Formula	Case	Functional	Remark	Result
reaction of [Ge(OH)6]²⁻ with C2H5NO2 in water to give [Ge(C2H3NO2)(OH)4]²⁻ plus 2 H2O	ligand, in any protonation state: acetohydroxamate	DLPNO-CCSD(T)/CBS//B3LYP-D4 plus ωB97M-V/SMD solvation with no outer waters	not checked against measurements, and ωB97M-V/SMD's mean absolute error on binding constants is 9.3 log units	log10(Keq) at T = 25 °C 12.8
formation of [CrO3(C2H5NO2)] and H2O from [CrO2(OH)2] and C2H5NO2 in aqueous solution	ligand, in any protonation state: glycinate	ωB97M-V/C-PCM//B3LYP-D4 with no outer waters	not checked against measurements, and ωB97M-V/SMD's mean absolute error on binding constants is 9.3 log units	log10(Keq) at T = 25 °C 4.4
addition of C2H6O2 to [WO3(OH)]⁻ in water to give [WO2(C2H4O2)(OH)(H2O)]⁻	ligand, in any protonation state: ethylene glycol	PBE0-D3(BJ)/SMD//B3LYP-D4 with no outer waters	not checked against measurements, and ωB97M-V/SMD's mean absolute error on binding constants is 9.3 log units	log10(Keq) at T = 25 °C -2.2
reaction of [NbO(OH)3(H2O)2] with C10H16N2O8 in water to give [NbO(C10H13N2O8)(H2O)] and 4 H2O	ligand, in any protonation state: ethylenediaminetetraacetate	PBE0-D3(BJ)/SMD//B3LYP-D4 with 12 explicit outer waters	not checked against measurements, and ωB97M-V/SMD's mean absolute error on binding constants is 2.5 log units	log10(Keq) at T = 25 °C 11.4
reaction [Ti(C5H7O2)(OH)(H2O)3]²⁺ + C5H8O2 ⇌ [Ti(C5H7O2)2(H2O)2]²⁺ + 2 H2O in aqueous solution	ligand, in any protonation state: acetylacetonate	PBE0-D3(BJ)/SMD//B3LYP-D4 with no outer waters	not checked against measurements, and ωB97M-V/SMD's mean absolute error on binding constants is 9.3 log units	log10(Keq) at T = 25 °C 3.9
the aqueous equilibrium [Ru(OH)4(H2O)2] + NO3⁻ + H⁺ ⇌ [Ru(NO3)(OH)3(H2O)2] + H2O	ligand, in any protonation state: nitrate	ωB97M-V/C-PCM//B3LYP-D4 with no outer waters and a literature proton hydration energy	not checked against measurements, and ωB97M-V/SMD's mean absolute error on binding constants is 9.3 log units	log10(Keq) at T = 25 °C 4.2
reaction of [Hf(OH)4(H2O)2] with C4H6O4 in water to give [Hf(C4H4O4)(OH)2(H2O)2] and 2 H2O	ligand, in any protonation state: succinate	PBE0-D3(BJ)/SMD//B3LYP-D4 with no outer waters	not checked against measurements, and ωB97M-V/SMD's mean absolute error on binding constants is 9.3 log units	log10(Keq) at T = 25 °C 7.8
solution-phase reaction C2H5NO2 + [Ge(C2H4NO2)(OH)5]²⁻ → H2O + [Ge(C2H4NO2)2(OH)4]²⁻ (solvent: water)	ligand, in any protonation state: glycinate	LC-ωPBE-D3(BJ)/SMD//B3LYP-D4 with no outer waters	not checked against measurements, and ωB97M-V/SMD's mean absolute error on binding constants is 9.3 log units	log10(Keq) at T = 25 °C 2.3
the aqueous equilibrium [TiO(H2O)5]²⁺ + C6H6O ⇌ [Ti(C6H5O)(OH)(H2O)4]²⁺ + H2O	ligand, in any protonation state: phenolate	ωB97M-V/SMD//B3LYP-D4 with 12 explicit outer waters	not checked against measurements, and ωB97M-V/SMD's mean absolute error on binding constants is 2.5 log units	log10(Keq) at T = 25 °C 3.4; ΔrG° at 25 °C -19.2 kJ mol⁻¹
formation of [NbO(H3SiO4)2(OH)(H2O)2] and H2O from [NbO(H3SiO4)(OH)2(H2O)2] and H4SiO4 in aqueous solution	ligand, in any protonation state: silicate	PBE0-D3(BJ)/SMD//B3LYP-D4 with no outer waters	not checked against measurements, and ωB97M-V/SMD's mean absolute error on binding constants is 9.3 log units	log10(Keq) at T = 25 °C 2.1
the aqueous equilibrium [TeO(OH)2(H2O)] + C6H8O7 ⇌ [Te(C6H6O7)(OH)2(H2O)] + H2O	ligand, in any protonation state: citrate	ωB97M-V/SMD//B3LYP-D4 with no outer waters	not checked against measurements, and ωB97M-V/SMD's mean absolute error on binding constants is 9.3 log units	log10(Keq) at T = 25 °C 4.8; ΔrG° at 25 °C -27.1 kJ mol⁻¹
reaction of [Ge(OH)6]²⁻ with C4H6O5 in water to give [Ge(C4H3O5)(OH)3]²⁻ plus 3 H2O	ligand, in any protonation state: L-malate	DLPNO-CCSD(T)/CBS//B3LYP-D4 plus ωB97M-V/SMD solvation with no outer waters	not checked against measurements, and ωB97M-V/SMD's mean absolute error on binding constants is 9.3 log units	log10(Keq) at T = 25 °C 28.7
the aqueous equilibrium [TiO(C6H4O2)(OH)2]²⁻ + C6H6O2 ⇌ [Ti(C6H4O2)2(OH)2]²⁻ + H2O	ligand, in any protonation state: catecholate	PBE0-D3(BJ)/SMD//B3LYP-D4 with 12 explicit outer waters	not checked against measurements, and ωB97M-V/SMD's mean absolute error on binding constants is 2.5 log units	log10(Keq) at T = 25 °C 10.6